First-principles data

Task: estimate the r²SCAN result for Co₇Pd₄Ni₅ in Pmm2, no. 25.
Answer: near-Fermi-level density of states (DOS, window half-width ≈ 0.4 eV) 0.993 states/eV per atom, spin polarization near EF -72.36 % and largest atomic spin magnetic moment 2.120 Bohr magnetons

Q: What does PBEsol give for Al substituting for Si (site 2 of 4) in Ge3Si2 in Imm2 (1 in 20)?
A: The substitutional energy is 0.46 eV.